{"compound": "Sc3FeIn3Ge2", "space_group": "P31m", "system": "neutral indium-on-scandium antisite (In_Sc), 27-atom cell, from the pure elements", "method": "PBEsol", "formation energy [eV]": 2.33}
{"compound": "YZnIn2", "space_group": "P4/mmm", "system": "neutral Zn-on-In antisite, 32-atom cell, from the pure elements", "method": "PBEsol", "formation energy [eV]": 0.38}
{"compound": "Zr2Ti2VN5", "space_group": "I4mm", "system": "neutral nitrogen vacancy (Vac_N) (next to 2 Ti and 4 Zr), 50-atom cell, from the pure elements", "method": "r2SCAN+D3(BJ)-ATM", "formation energy [eV]": 3.08}
{"compound": "In8PAs7", "space_group": "Pm", "system": "neutral P-on-As antisite (site 2 of 7), 32-atom cell, from the pure elements", "method": "PBEsol+D3", "remark": "doubtful: it includes the strain energy of another functional's geometry", "formation energy [eV]": 0.09}
{"compound": "In3NP2", "space_group": "P3m1", "system": "neutral nitrogen vacancy (V_N) (site 2 of 2), 36-atom cell, from the pure elements", "method": "vdW-DF", "remark": "doubtful: it includes the strain energy of another functional's geometry", "formation energy [eV]": 0.93}
{"compound": "Ta3Mo", "space_group": "P-1", "system": "neutral tantalum-on-molybdenum antisite (Ta_Mo), 32-atom cell, Ta-rich", "method": "r2SCAN", "formation energy [eV]": -0.03}
{"compound": "ordered In0.75Ga0.25Se0.75S0.25", "system": "neutral selenium-on-sulfur antisite (Se_S) in a sheet, 32-atom cell, from the pure elements", "method": "SevenNet-l3i5+D3(BJ) (machine-learned potential)", "formation energy [eV]": 0.25}
{"compound": "Hf2Ta2S5Se3", "space_group": "P3m1", "system": "neutral Se-on-S antisite (site 5 of 5), 36-atom cell, from the pure elements", "method": "HSE06+D3(BJ)", "remark": "doubtful: it includes the strain energy of another functional's geometry", "formation energy [eV]": 0.35}
{"compound": "Zr7In", "space_group": "Fm-3m", "system": "neutral zirconium self-interstitial (Zr_i), 32-atom cell, In-rich", "method": "r2SCAN", "formation energy [eV]": 3.12}
{"compound": "AgNi2AsO6", "space_group": "R3", "system": "neutral arsenic self-interstitial (As_i), 40-atom cell, from the pure elements", "method": "PBEsol", "remark": "doubtful: the cell isn't fully relaxed", "formation energy [eV]": -0.05}
{"compound": "Ca2Zn7Al", "space_group": "P-4m2", "system": "neutral zinc vacancy (V_Zn) (site 3 of 5), 30-atom cell, from the pure elements", "method": "SevenNet-0 (machine-learned potential)", "formation energy [eV]": 0.83}
{"compound": "Ba2IrO6", "space_group": "P6_3mc", "system": "neutral barium vacancy (V_Ba) (site 1 of 2), 54-atom cell, from the pure elements", "method": "PET-OMAD-S (machine-learned potential)", "formation energy [eV]": 8.37}
{"compound": "BaTeSe", "space_group": "Imm2", "system": "neutral barium vacancy (V_Ba) (next to 3 Se and 4 Te), 36-atom cell, from the pure elements", "method": "PET-OMAD-S (machine-learned potential)", "formation energy [eV]": 4.70}
{"compound": "Pt9NiSi5", "space_group": "I-4m2", "system": "neutral hydrogen interstitial (H_i), 30-atom cell, from the pure elements", "method": "PBEsol", "formation energy [eV]": 1.10}
{"compound": "Ti2NbGe2", "space_group": "P4/mbm", "system": "neutral germanium vacancy (V_Ge), 40-atom cell, from the pure elements", "method": "AM05", "remark": "doubtful: it includes the strain energy of another functional's geometry", "formation energy [eV]": 3.52}
{"compound": "Rh5In7", "space_group": "I4mm", "system": "neutral Rh vacancy (10-fold site), 36-atom cell, Rh-rich", "method": "PBEsol", "formation energy [eV]": 0.98}
{"compound": "TiSn3S4Te4", "space_group": "Cm", "system": "neutral S vacancy (site 3 of 3), 24-atom cell, from the pure elements", "method": "r2SCAN", "remark": "doubtful: the cell, or its vacuum, may be too small for this result", "formation energy [eV]": 0.60}
{"compound": "BaVO2H", "space_group": "P4/mmm", "system": "neutral oxygen self-interstitial (O_i), 30-atom cell, from the pure elements", "method": "HSE06", "remark": "doubtful: it includes the strain energy of another functional's geometry", "formation energy [eV]": -2.69}
{"compound": "Si3Ge2Sn", "space_group": "Pm", "system": "neutral germanium vacancy (V_Ge) (next to 1 Si and 3 Sn), 24-atom cell, from the pure elements", "method": "r2SCAN+SOC", "remark": "doubtful: it includes the strain energy of another functional's geometry", "formation energy [eV]": 1.56}
{"compound": "Ru3CoRh2Al6", "space_group": "Cmmm", "system": "neutral Ru vacancy (site 2 of 2), 36-atom cell, from the pure elements", "method": "optB88-vdW", "remark": "doubtful: it includes the strain energy of another functional's geometry", "formation energy [eV]": 1.51}
{"compound": "MgAuIn", "space_group": "P-62m", "system": "neutral gold-on-magnesium antisite (Au_Mg), 27-atom cell, from the pure elements", "method": "r2SCAN", "formation energy [eV]": 0.78}
{"compound": "Cs2AuBi", "space_group": "Cmcm", "system": "neutral cesium self-interstitial (Cs_i), 32-atom cell, from the pure elements", "method": "PBEsol", "remark": "doubtful", "formation energy [eV]": 1.00}
{"compound": "TiCu6Al6", "space_group": "C2/m", "system": "neutral titanium-on-copper antisite (Ti_Cu) (site 2 of 2), 26-atom cell, from the pure elements", "method": "r2SCAN", "formation energy [eV]": 1.31}
{"compound": "CsPbI3", "space_group": "Cmcm", "system": "neutral I-on-Pb antisite, 30-atom cell, from the pure elements", "method": "MACE-MPA-0+D3(BJ) (machine-learned potential)", "remark": "doubtful: the cell, or its vacuum, may be too small for this result", "formation energy [eV]": 2.48}